First-principles data

| crystal | symmetry | method | result |
|---|---|---|---|
| tetragonal BaSr₂CoO₅ | I4/mcm, #140 | r²SCAN | formation energy per atom -2.46 eV atom⁻¹ |
| cubic LiPtAs | P2₁3, #198 | r²SCAN | cell volume per atom 18.5 Å³ per atom |